Calculated properties

Task: estimate the a collision-limit estimate on PBE0-D3(BJ) result for the gas-phase reaction PMe2 → PMe + Me (remark: not checked against measurements).
Answer: log₁₀ of the upper-bound high-pressure-limit rate coefficient in s⁻¹ at 200 °C -13.7, log₁₀ of the upper-bound high-pressure-limit rate coefficient in s⁻¹ at 300 °C -8.3 and log₁₀ of the upper-bound high-pressure-limit rate coefficient in s⁻¹ at 400 °C -4.5

Task: estimate the HSE06 on r2SCAN geometries result for an O atom (bonded to 3 Ga; 3.38 Å from the defect) at interstitial H (charge -1; as H on metal; nearest metals Zn at 1.6 Å, Ga at 2.6 Å, Ga at 2.7 Å, Ga at 3.1 Å and Ga at 3.1 Å) in amorphous In-Ga-Zn-O (In:Ga:Zn = 2:3:1) (remark: such values missed their lab check; a learned potential made the glass; usually not the lowest form at this charge).
Answer: ¹⁷O quadrupole coupling C_Q (eQV_zz/h) 4.46 MHz

Task: estimate the DD-r2SCAN result for a substitutional Ge impurity at the Zr site in baddeleyite (ZrO2) (net spin 0 μB at charge 0 and 1 μB at charge -1) (remark: one charge is never the lowest (negative U)).
Answer: offset ΔQ of the potential energy curve minima for charge states 0 and -1 4.84 amu^½ Å and largest single-atom relaxation between charge states 0 and -1 0.55 angstrom

Q: What does r2SCAN+rVV10 give for the etch step (*Ge)(*Si)(*SiCl)GeCl + HCl(g) → (*Si)(*SiCl)GeCl2 + *GeH (HCl breaking the Ge-Ge back bond) on dimerized Si0.5Ge0.5(100)-(2×1) with all dimer atoms singly capped by chlorine (at the Ge that starts bonded to Cl at 2.16, Si at 2.40, Si at 2.47 and Ge at 2.44 Å, whose 2.44 Å bond breaks, 1.22 nm² cell) (remark: one random arrangement of the alloy)?
A: The ZPE correction to Ea (adsorbed state → TS) is -0.08 eV, the ΔZPE (separated reactants → TS) is -0.06 eV, the zero-point energy correction to the adsorption energy prior to reaction is 0.03 eV and the ΔE_ZPE for forming the product from the separated reactants is 0.05 eV.

Task: estimate the transition-state theory on HSE06-D3(BJ)//r2SCAN+rVV10 result for the reaction O-H* + Hf(NMe2)4 → O-Hf(NMe2)3* + HNMe2 (Hf(NMe2)4 = tetrakis(dimethylamido)hafnium) at a full inhibitor layer of 1,2,4-triazole (bound by triazole + OH* → C2H2N3* + H2O; 3.4 per nm²) on a-SiO2 (4.1 OH/nm²) (1.45 nm² cell, gas at 10 Pa) (remark: not checked against measurements; a higher saddle may lie on the way; an unconfirmed saddle; one patch of a glass that a learned potential made; the slab has a lower form; with estimated vibrations).
Answer: log10(k/s⁻¹) from the adsorbed state at 250 °C 2.8

Task: estimate the r2SCAN+rVV10 result for a free-standing (111) film of 5 cation layers cut from monoclinic (P21/c) HfO2 (with 1 NH3 taken up on each face per 49 Å² cell) (remark: not checked against measurements).
Answer: effective coordination number in cation layer 1 from the surface, averaged over both faces 5.9, effective coordination number in cation layer 2 from the surface, averaged over both faces 6.7 and effective coordination number in cation layer 3 from the surface, averaged over both faces 6.8

Task: estimate the HSE06 ΔSCF on r2SCAN+rVV10 geometries result for a Cl atom (bonded to Hf, and to Al of the surface; one of 2 alike) of intact adsorbed HfCl4 on clean amorphous Al2O3 (coverage 0.90 per nm²) (remark: its lab check passed, but had no case like this; one small patch, and a learned potential made the glass; at best metastable, as a reacted form is lower).
Answer: chlorine 2p3/2 ionisation energy referred to the adsorbate-free surface's vacuum level after calibration against a single measured line 205.42 eV

Task: estimate the r²SCAN result for an O atom (bonded to 3 Ga; 2.51 Å from the defect) at an O vacancy holding two H (charge 0; as two H on metals; the missing O was bonded to 1 In and 3 Ga; nearest metals Ga at 2.1 Å, Ga at 2.1 Å, In at 2.3 Å, Ga at 2.8 Å and In at 3.5 Å) in amorphous In-Ga oxide (In:Ga = 1:5) (remark: such values missed their lab check; a learned potential made the glass).
Answer: ¹⁷O quadrupole coupling C_Q (eQV_zz/h) 4.95 MHz and asymmetry parameter of the nuclear quadrupole interaction 0.75

Q: What does ωB97M(2)//PBE0-D3(BJ) give for the gas-phase reaction As(NMe2)3 + HF → AsF(NMe2)2 + HNMe2 (remark: not checked against measurements; the reactants first form a complex; the barrier from the reactants' complex may be much higher)?
A: The enthalpy of activation at 298 K (one step, relative to separated reactants) is 2.6 kJ mol⁻¹.

Q: What does scalar-relativistic Hartree-Fock give for a neutral F atom interacting with a neutral Zn atom in vacuum (lowest electronic state found, relative to the separate atoms) (remark: not checked against measurements)?
A: The interaction potential at an internuclear distance of 0.45 Å is 718.7 eV, the interaction potential at an internuclear distance of 0.5 Å is 518.6 eV, the interaction potential at an internuclear distance of 0.6 Å is 288.5 eV, the interaction potential at an internuclear distance of 0.7 Å is 171.2 eV, the interaction potential at an internuclear distance of 0.8 Å is 105.3 eV and the interaction potential at an internuclear distance of 0.9 Å is 64.30 eV.

Task: estimate the transition-state theory on optB88-vdW//r2SCAN+rVV10 result for the reaction C4H4N* + H2 → pyrrole + H* at a full inhibitor layer of pyrrole (bound by pyrrole → C4H4N* + ½ H2; 4.0 per nm²) on clean (111) surface of copper (1.48 nm² cell, gas at 10 Pa) (remark: r2SCAN+rVV10 missed its lab check on layers' densities and losses; the loss may only thin the layer).
Answer: log10(net TOF / s⁻¹) at 150 °C, without competing reactions -7.7, log10(net TOF / s⁻¹) at 250 °C, without competing reactions -5.7, log10(net TOF / s⁻¹) at 350 °C, without competing reactions -4.4 and log10(net TOF / s⁻¹) at 450 °C, without competing reactions -3.4

Q: What does CCSD(T)//PBE0-D3(BJ) give for the gas-phase reaction Zn(acac)2 → Zn(acac) + acac (acac: acetylacetonato) (remark: not checked against measurements)?
A: The bond dissociation enthalpy at 298 K is 432.6 kJ mol⁻¹.